First-principles data

The (0001) surface of hcp Ni [P63/mmc] (14.3 Å film) was studied in SevenNet-0 (machine-learned potential), where its surface energy σ equals 1.67 J/m². In experiments on Ni (Fm-3m), the mean surface energy is 1.9 J/m² (at high temperature, weighted wire creep).
Within PET-MAD-S 1.6 (machine-learned potential), a Heusler LiAg<sub>2</sub>Sn(110) slab (9.3 Å slab) is found to have a surface energy σ of 0.65 J/m².
a tetragonal AlGaN<sub>2</sub>(100) slab [No. 115] (14.1 Å slab) was studied in DFT (r2SCAN), where its electron affinity equals 3.27 eV.
A neutral vacancy on the gallium sublattice in monoclinic InGa<sub>2</sub>Sb<sub>3</sub> [No. 8] (periodic cell with 30 atoms) was studied in SCAN (remark: doubtful: the moment doesn't fit the electron count, so bands are partly filled on this k-mesh), where its calculated occupied-unoccupied gap equals 0.000 eV.
tetragonal AuTl<sub>2</sub> [No. 140] was studied in DFT (PBE), where its formation energy per atom equals -0.02 eV atom⁻¹.
zinc-blende GaP [F-43m] was studied in DFT (PBE), where its calculated max. energy gap near E<sub>F</sub> equals 1.590 eV and its calculated occupied-unoccupied gap equals 1.590 eV. Measurements on it find a band gap of 2.24 eV (p-type).
Within PET-OMAD-S (machine-learned potential), trigonal Si<sub>3</sub>Ge<sub>2</sub>Sn [No. 156] is found to have a cell volume per atom of 23.1 Å3/atom.
A thin (001)-oriented layer of AgCl (about 11 Å thick, with sodium in place of the outermost silver) was studied in DFT (PBEsol), where its calculated bandgap equals 1.68 eV.
a trigonal CdSnSb<sub>2</sub>(11-20) slab [No. 156] (4.6 Å slab) was studied in DFT (PBEsol), where its ionization potential (IP) equals 5.03 eV.
Within DFT (PBE), RhNiAl2 [P4/mmm] is found to have a formation energy per atom of -0.85 eV atom⁻¹.
Within DFT (PBE), phosphorus on the bromine site in a sheet of Y<sub>2</sub>C<sub>2</sub>IBr (1 out of 4) is found to have a DOS within ~0.4 eV of E<sub>F</sub> of 0.272 states/eV per atom.
an orthorhombic Ga<sub>2</sub>AlP<sub>3</sub>(100) slab [No. 44] (5.8 Å slab) was studied in DFT (PBEsol), where its electron affinity equals 5.15 eV.